Calculated properties

Calculations on Ag3 As2 Cs3 (R-3m, #166) with DFT (LDA) yield a formation energy of -0.36 eV/atom.